Computed values

oxygen-vacancy–nitrogen complex near the interface of an amorphous HfO2 film on amorphous InGa3Zn2O8, depth in a-HfO2 = 0.2 Å, relative to interface 1 by DFT (r2SCAN) (remark: one site in one model; includes a wider rearrangement of the stack; a lower structure may be missing; not checked against measurements) => passivation reaction energy at the midgap Fermi level of amorphous InGa3Zn2O8, chemical potential set by N2 molecules (negative if exothermic) 0.05 eV, energy of reaction for passivation from NH3 with 3/2 H2 given off, Fermi energy at midgap of amorphous InGa3Zn2O8 (negative = exothermic) 1.04 eV
Se vacancy decorated with N near the amorphous Al2O3/monolayer WSe2 interface, 1.6 Å inside the WSe2 monolayer, measured from interface 1 by r2SCAN+rVV10 (remark: one site in one model; includes a wider rearrangement of the stack; not checked against measurements) => passivation reaction energy (exothermic negative), exchanging atoms with N2 gas molecules, Fermi level at mid-gap of monolayer WSe2 -2.24 eV, passivation reaction energy (negative if exothermic) from NH3, releasing 3/2 H2 (Fermi level at mid-gap of monolayer WSe2) -1.25 eV
an O vacancy with added N near the interface of Al2O3 on Al0.25Ga0.75N(0001), 0.8 Å into the amorphous Al2O3 from interface 1, the Ga face, (0001), of Al0.25Ga0.75N against Al2O3 by hybrid DFT (HSE06) (remark: one site in one model; a nearby site is lower; a lower state of another sort isn't counted; a lower structure may be missing; not checked against measurements) => passivation reaction energy relative to N2 molecules, with the Fermi level at Al0.25Ga0.75N midgap (negative if exothermic) 0.86 eV, defect passivation reaction energy from NH3 evolving 3/2 H2, exothermic negative, E_F at midgap of Al0.25Ga0.75N 1.97 eV
V_O–N complex near the interface of Al2O3 with As-terminated GaAs(001), 1.8 Å from the upper As-terminated (001) face of GaAs, interface 1, into amorphous Al2O3 by HISS (remark: one site in one model; not checked against measurements) => passivation reaction energy relative to N2 molecules, with the Fermi level at GaAs midgap (negative if exothermic) -4.02 eV, defect passivation reaction energy from NH3 evolving 3/2 H2, exothermic negative, E_F at midgap of GaAs -2.79 eV